Calculations on the short-circuited Ir/o-Hf0.5Zr0.5O2/Ir heterostructure (polar Pca2_1 phase, all layers (111)-oriented) (6 cation planes thick, ordered alloy, fcc Ir strained to fit the film, abrupt single-domain model, polarization counted from cubic fluorite, with 1/2 N added for each outermost cation at its top interface, polarized away from the top interface) with LDA on r²SCAN+rVV10 geometries (remark: not checked against measurements; includes any change in the interface's reconstruction) yield a formation energy with respect to the stoichiometric interface and N2 at 0 K, without corrections of 0.01 eV per N added.
With RPBE on r²SCAN+rVV10 geometries, we obtain for (001)-oriented polar orthorhombic Hf0.5Zr0.5O2 (space group Pca2_1) between short-circuited oxygen-terminated IrO2(100) electrodes (8 cation planes thick, ordered alloy, rutile IrO2 strained to fit the film, abrupt single-domain model, polarization counted from cubic fluorite, with 1/2 N added for each outermost cation at its top interface, polarized toward the top interface) (remark: not checked against measurements; the reference film became distorted at an interface; includes any change in the interface's reconstruction) a formation energy with respect to the stoichiometric interface and N2 at 0 K, without corrections of 2.11 eV per N added.
With r²SCAN+rVV10, we obtain for a w-AlN(0001) capacitor (Pt(111) electrodes, shorted, V = 0) (8 cation planes thick, fcc Pt strained to fit the film, abrupt single-domain model, with 1/3 N added for each outermost cation at its top interface, polarized toward the top interface) (remark: not checked against measurements; an electrode reconstructed; an electrode reconstructed in the reference capacitor; includes any change in the interface's reconstruction) a formation energy with respect to the stoichiometric interface and N2 at 0 K, without corrections of 0.98 eV per N added.